Simulation summary

| Compound | Symmetry | Case | Functional | Remark | Result |
|---|---|---|---|---|---|
| La2GeMoO8 | I-4 | neutral germanium vacancy defect (VGe), 48-atom cell, chemical potentials of the pure elements | HSE06 | doubtful: it includes the strain energy of another functional's geometry | defect formation energy 11.39 eV |
| Zr2VSe6 | C2/m | - | rVV10 | - | density of states within about 0.4 eV of the Fermi level 0.489 states/eV per atom; spin polarisation near the Fermi level 66.22 %; highest zone-centre vibration of the computed cell 240.6 cm⁻¹; largest spin moment on one atom 1.230 μB |
| Mg3Au2Ag2(10-11) slab | R-3m | 11.7 Å thick film | r2SCAN | - | mean distance to the nearest neighbour 2.737 Å; distance between the film's outermost nuclei 10.79 Å; shortest distance between two atoms 2.640 Å |
| Nb3WSi2C6 | P3m1 | molybdenum on the niobium site (MoNb) (site 1 of 3), site fraction 1/9 | SOGGA | doubtful: the average over energy may be far from the value at the Fermi level itself, and can even change the other way | density of states within about 0.4 eV of the Fermi level 0.467 states/eV per atom |
| Ca2CdBi2(100) slab | Cmc21 | 9.5 Å thick film | HSE06 | - | ionization potential 4.04 eV |
| Au2SnBi(001) slab | Pmmn | 7.8 Å thick film | r²SCAN+SOC | - | surface energy 0.35 J/m² |
| SrRuNiSi2(100) slab | I-4m2 | 8.0 Å thick film | PBEsol | - | density of states within about 0.2 eV of the Fermi level 0.426 states/eV per atom |
| GaS2 | P-1 | freestanding sheet, thickness of 3 layers | HSE06+D3 | - | electron affinity 3.51 eV |
| molybdenum trioxide-II | P21/m | palladium on the molybdenum site (PdMo), site fraction 1/8 | rVV10 | doubtful: the cell isn't fully relaxed | net spin moment of the cell 2 μB; largest spin moment on one atom 0.878 μB |
| Sn2AsTe | P-3m1 | - | N12 | - | density of states within about 0.4 eV of the Fermi level 0.476 states/eV per atom |
| InGa4BAs6 | Pm | - | PBEsol0 | doubtful: it includes the strain energy of another functional's geometry | energy of mixing from In5BAs6 and Ga5BAs6 in the Pm structure 11.46 meV/atom |
| Cs2In2As2O | C2/m | - | r2SCAN | - | calculated widest gap near the Fermi level 1.380 eV; calculated gap between filled and empty levels 1.380 eV |
| W2S5O | C2/m | - | PBEsol | - | volume 25.8 Å³ per atom |
| ZnPSeS2 | C2/m | - | mTASK | - | hole mass (harmonic mean over directions) 0.705 m_e |
| HgZnS2 | R3m | neutral mercury-on-zinc antisite (HgZn), 28-atom cell, chemical potentials of the pure elements | SevenNet-0 (machine-learned potential) | - | defect formation energy 1.25 eV |
| Ni2Co8Pt | C2/m | - | r2SCAN | - | volume 11.2 Å³ per atom |